DFT results

Q: What does PBEsol give for CoPd2Al3 (P4/mmm)?
A: The polycrystalline shear wave velocity is 3.125 km s⁻¹ and the θ$_D$^el is 441.2 K.

Task: estimate the PET-OMat-S (machine-learned potential) result for Sc8CoAu5Cu2 (I4/mmm).
Answer: polycrystalline shear wave velocity 1.903 km s⁻¹ and θ$_D$^el 240.6 K

Task: estimate the PET-OMAD-S (machine-learned potential) result for MgCd2ZnTeS3 (Cm).
Answer: polycrystalline shear wave velocity 2.014 km s⁻¹ and θ$_D$^el 231.1 K

Q: What does PET-OMat-S+D3(BJ) (machine-learned potential) give for CuAgZnSiS4 (Pc)?
A: The polycrystalline shear wave velocity is 2.468 km s⁻¹ and the θ$_D$^el is 309.8 K.